Simulation summary

compound, case, theory, remark, shortest bond length Ag-Ag [Å], longest bond length Ag-Ag [Å], bond length Ag-C (to the adsorbate) [Å]
Ag(111) (clean surface), "surface Ag atom (bonded to 9 Ag, and to C of the adsorbate; 0.1 Å above the adsorbate-free surface's top heavy atom) beside the adsorbed product of the step ZnEt2 → ZnEt* + Et*, at a coverage of 0.87/nm²", r²SCAN+rVV10, the product may have lower forms, 2.87, 2.97, 2.21